PBEsol run on Li₈SeO₃ (space group Pm-3m, No. 221) finished: shear modulus (Hill average) = 35.54 GPa, Young's modulus (Hill average) = 89.42 GPa, highest zone-centre vibration of the computed cell = 732.4 cm⁻¹, Poisson's ratio (Hill average) = 0.258, longitudinal speed of sound in a polycrystal = 6.664 km/s, transverse speed of sound in a polycrystal = 3.806 km/s